DFT results

With HSE06+D3, we obtain for MgCdS2 (space group R3m) a V/N of 23 A^3/atom. With r2SCAN+DMFT at 600 K with a fixed double counting, paramagnetic, from the conductivity under 0.5 eV, we obtain for Mn2FeSi6 (space group P4/mmm) (double counting: fixed, bands: r2scan, kelvin: 600, wavelength: 5000) a plasma energy ħω_p from σ1(ω) below 0.5 eV in dynamical mean-field theory of 2.97 eV. With r2SCAN meta-GGA, we obtain for Ba2HgSi (space group Fm-3m) a V/N of 34 A^3/atom. Calculations on IrV₇O₁₆ (iridium vanadium oxide) (space group Cmmm, No. 65) with r2SCAN+U yield an E_f of -2.3 eV atom⁻¹. Calculations on Zr₃NiAl₂N (zirconium nickel aluminum nitride) (space group Fd-3m, No. 227) with DFT (PBEsol) yield a V/N of 15 A^3/atom. Calculations on AlSiCN (space group R3m, No. 160) (temperature: 300, grain: 2) with r2SCAN meta-GGA yield a highest principal lattice thermal conductivity (LTC) at 300 K from an r2SCAN phonon BTE calculation of 278.24 W/m-K, a mean κ_lat at 300 K with no phonon–isotope scattering (r2SCAN phonon BTE) of 268.92 W/m-K, a four-phonon contribution to the total scattering rate of heat-carrying phonons at 300 K (BTE, r2SCAN) of 1.4 %, a Λ50 at 300 K (phonon BTE, r2SCAN) of 232.1 nm, a lattice thermal conductivity along the a axis at 300 K from the Boltzmann transport equation with r2SCAN of 278.24 W/m-K and a lattice thermal conductivity along the b axis at 300 K (BTE, r2SCAN) of 278.24 W/m-K. Calculations on Sr₃Pb₂Be₄Ti₄O₁₇ (space group C2, No. 5) with HSE06 hybrid DFT yield a computed minimum direct band gap of 3.67 eV and a computed E_gap with SO coupling of 3.51 eV. With r2SCAN meta-GGA, we obtain for a (211)-oriented surface of ErGa₃ intermetallic (space group Pm-3m, No. 221) a specific surface energy of 0.8 J m-2. With r2SCAN meta-GGA, we obtain for RbLaIn₄I₈ (rubidium lanthanum indium iodide) (space group Pnnm, No. 58) an electronic part of the relative permittivity at the r²SCAN level of 5.13. With G0W0 with spin-orbit coupling, we obtain for CdZnTe₂ (cadmium zinc telluride) (space group I-42d, No. 122) a computed band gap of 1.8 eV. With r2SCAN+rVV10, we obtain for Na2Cu2SeS (space group P-6m2) a density of 4.27 g/cc, a ΔE vs. competing phases of 42 meV per atom and a cohesive energy per atom of 3.46 eV atom⁻¹. With r2SCAN+rVV10, we obtain for alpha-MgAgSb a bulk modulus K of 66 GPa. Calculations on YBeSi (yttrium beryllium silicide) (space group I4₁md, No. 109) (spin-orbit: if heavy) with r2SCAN meta-GGA yield an electrical resistivity due to phonon scattering at 300 K in the direction of highest conductivity (r²SCAN plus any spin-orbit coupling correction) of 17.91 micro-ohm cm, a r2SCAN electrical resistivity anisotropy ratio (max/min, including any SOC correction) of 1.08, a phonon-limited resistivity at 77 K from the Ziman formula (r2SCAN, including any spin-orbit correction) of 1.47 micro-ohm cm, a (1/ρ)(dρ/dT) of the phonon-limited resistivity at 300 K in r2SCAN with any SOC correction of 0.425 % per K, a r2SCAN Drude scattering time τ of electrons at 300 K, including any SOC correction of 13.9 fs and a plasma frequency (r2SCAN, with any SOC correction) of 4.32 eV. Calculations on LaTa₃O₆ (lanthanum tantalum oxide) (space group P6₃22, No. 182) (temperature: 300) with Boltzmann equation in r2SCAN yield a Tr(κL)/3 at 300 K from DFT (r2SCAN) and the Boltzmann transport equation of 26.42 W/m-K, a lowest directional κL at 300 K (r2SCAN) of 7.98 W/m-K, a r2SCAN anisotropy ratio (max/min) of the lattice thermal conductivity κL at 300 K of 4.5, a mean fractional phonon linewidth ⟨Γ/ω⟩ at T = 300 K from r²SCAN of 0.5 % and a fraction of the phonon thermal conductivity carried by interband tunneling at 300 K (r2SCAN BTE) of 1.25 %. With r2SCAN with independent particles and HSE06's gap, at 589 nm, we obtain for LiLaInNbN₄ (space group I-4, No. 82) a Δn at 589 nm (for hν < direct Eg) of 0.169 and a n at 589 nm (for ħω < direct Eg) of 2.71. Calculations on SrZn(CN₂)₂ (space group Pnma, No. 62) with PBE0 yield an electronic band gap at the PBE0 level of 5.14 eV.